Calculated properties

hydroxylated (101) face of α-cristobalite SiO2 with 4.9 OH nm⁻² present as single silanols, band of the Si-O stretch of OH bonded to Si (mixed with the bend of OH bonded to Si; motion of the slab's own bonds; the higher in wavenumber of 2 such; one mode per cell) at the reacting site before the step O-HfCl2(OH)* + H2O → O-HfCl(OH)2* + HCl (earlier: HfCl4 binds at O-H and loses Cl as HCl, then H2O replaces the grafted group's Cl with OH, releasing HCl), supercell cross-section 1.6 nm² by r2SCAN+rVV10 (remark: not checked against measurements) => IR intensity per cell from the dynamic dipole normal to the surface 4.4 km/mol